r2SCAN+U predicts that C2O6PuTl (space group C2/c) has a calculated smallest direct gap of 1.79 eV and a calculated band gap in the presence of spin-orbit coupling of 1.66 eV. DFT-HSE06 predicts that CrO8Sr4Ta (space group Cmmm) has a calculated smallest direct gap of 4.35 eV and a calculated band gap in the presence of spin-orbit coupling of 4.28 eV.